| Crystal | Symmetry | Case | Method | Remark | Site spin magnetisation (Voronoi-cell integration) [electrons] |
|---|---|---|---|---|---|
| diamond cubic Si | Fd-3m | Rh on Si's site, charge 0, spin 1/2, about C3v symmetry, nucleus: Si with 4 Si at 2.35 to 2.36 Å, 6.06 Å from the atom with the most spin, mean of 3 alike | DD-PBE0 on HSE06 geometries | sensitive to the k-mesh | 0.039 |
| 4H-SiC | - | Cr substitutional on Si (CrSi), 4H polytype, charge -1, spin 3/2, on the quasi-cubic site of Si, about Cs symmetry, nucleus: Si with 4 C at 1.86 to 1.91 Å, 3.13 Å from the atom with the most spin | PBEsol on HSE06 geometries | - | 0.028 |